Simulation summary

SCAN run on Ba2Ca2Sb2O (#139) finished: formation enthalpy = -1.8 eV/atom
r2SCAN run on Ni3Co2Cu (P-3m1) finished: formation enthalpy = 0.1 eV/atom
r2SCAN run on Ag5Cu (#123) finished: formation enthalpy = 0.0 eV/atom
BEEF-vdW run on AgTaTe3 (#63) (remark: doubtful: it includes the strain energy of another functional's geometry) finished: formation enthalpy = -0.2 eV/atom